Calculated properties

a mean-field microkinetic model on rev-vdW-DF2 (worse than guessing on published processes) gives thermal ALD of Mo on Mo(321) from MoCp(CO)2(NO), then O3, then H2 (doses: 10 Pa for 2 s then 100 Pa for 10 s then 100 Pa for 10 s, with 5 s purges) (remark: this model missed its lab check; every site acts as a step edge in the model; the model has no sink for the precursor's carbon, so any that stays limits growth; saturation is unsure, as dense layers rebuild the surface; by-products leave only because the model's crowding weakens their binding; self-limited growth) a net Mo growth per cycle (300 °C) of 4.5 atoms/nm² and a net Mo growth per cycle (400 °C) of 4.5 atoms/nm².